DFT results

Crystal & Space group & Case & Functional & Mean distance to the nearest neighbour [Å] & Mean distance from the Sr site to its 6 nearest neighbours [Å] \\
\hline
SrSnSeO6 & P312 & cell parameters taken from CaSnSeO6 & DFT (r2SCAN) & 1.892 & 2.427 \\